Q: What does ωB97M-V//ωB97X-D3(BJ) give for gaseous Y(vinyl)3 (name: trivinylyttrium)?
A: The Y 5s share of the extra electron's orbital in the relaxed anion is 37 %, the Y 4d share of the extra electron's orbital in the relaxed anion is 31 %, the C 2p share of the extra electron's orbital in the relaxed anion is 4 %, the share of the extra electron's orbital in the relaxed anion that lies outside the free atoms' occupied shells is 26 % and the root-mean-square radius of the extra electron's orbital in the relaxed anion is 2.6 Å.